Computed values

According to optB86b-vdW, Ta4TeSe7 in P3m1, no. 156 (remark: doubtful: it includes the strain energy of another functional's geometry) has a formation energy referenced to the P-3m1 phases of TaSe2 and TaTe2 of 5.322 meV per atom.